DFT results

At the PBEsol level, Sc2CuAgSn2S6 [Cm, #8] (+1% uniaxial strain along [100]) shows a ΔE vs. the undeformed cell of 0.249 meV/atom and an axial stress under uniaxial loading (tensile positive) of 0.385 GPa.
According to PBEsol, B4P2AsSb [P-4m2, #115] (-1.5% uniaxial strain along [001]) has a ΔE vs. the undeformed cell of 2.394 meV/atom and an axial stress under uniaxial loading (tensile positive) of -3.724 GPa.
At the PBEsol level, cubic CsK2Sb (-3% biaxial strain in the (001) plane, other dimensions held) shows a ΔE vs. the undeformed cell of 7.988 meV/atom and a mean in-plane normal stress in the tension-positive convention of -1.144 GPa.
According to vdW-DF, MgTe [R-3m] (+1% uniaxial strain along [11-20]) has a ΔE vs. the undeformed cell of 0.404 meV/atom and an axial stress under uniaxial loading (tensile positive) of 0.328 GPa.
At the PBEsol level, Pb2Sn2Se2TeS [Cm, #8] (+1.6% uniaxial strain along [010]) shows a ΔE vs. the undeformed cell of 1.257 meV/atom and an axial stress under uniaxial loading (tensile positive) of 0.905 GPa.
At the MACE-MPA-0+D3(BJ) (machine-learned potential) level, Sc2InGaN4 [P3m1, #156] (-0.8% uniaxial strain along [0001]) shows a ΔE vs. the undeformed cell of 0.270 meV/atom and an axial stress under uniaxial loading (tensile positive) of -0.770 GPa.
According to PBEsol, Mg2AsP7 [P1, #1] (+2% biaxial strain in the (001) plane, other dimensions held) has a ΔE vs. the undeformed cell of 6.266 meV/atom and a mean in-plane normal stress in the tension-positive convention of 2.426 GPa.
According to r2SCAN, Hf2N2S [Immm, #71] (-3.6% uniaxial strain along [010]) has a ΔE vs. the undeformed cell of 17.05 meV/atom and an axial stress under uniaxial loading (tensile positive) of -8.964 GPa.
At the mBEEF level, LiAuH2 [R-3m] (+3% uniaxial strain along [0001], other dimensions held) shows a ΔE vs. the undeformed cell of 1.435 meV/atom and an axial stress under uniaxial loading (tensile positive) of 2.710 GPa.
According to mBEEF, La4S2TeSeH4 [C2/m, #12] (+1.6% biaxial strain in the (001) plane) has a ΔE vs. the undeformed cell of 4.250 meV/atom and a mean in-plane normal stress in the tension-positive convention of 2.235 GPa.
According to r²SCAN+rVV10, 1T-TiS2 (+2% uniaxial strain along [11-20], other dimensions held) has a ΔE vs. the undeformed cell of 3.214 meV/atom and an axial stress under uniaxial loading (tensile positive) of 2.985 GPa.
At the BLYP+D3(BJ) level, InAl4P5 [R3m, #160] (+1% biaxial strain in the (0001) plane) shows a ΔE vs. the undeformed cell of 2.384 meV/atom and a mean in-plane normal stress in the tension-positive convention of 1.732 GPa.